Simulation summary

Ca<sub>3</sub>Si<sub>9</sub>B<sub>36</sub>C [R3m], holes in the valence band / HSE06 + SOC / Seebeck coefficient α for a doping density of 1e+18/cm³ at 900 K 701 μV K⁻¹ / Seebeck coefficient α for a doping density of 1e+19/cm³ at 900 K 503 μV K⁻¹ / Seebeck coefficient α for a doping density of 1e+20/cm³ at 900 K 306 μV K⁻¹ / Seebeck coefficient α for a doping density of 1e+21/cm³ at 900 K 125 μV K⁻¹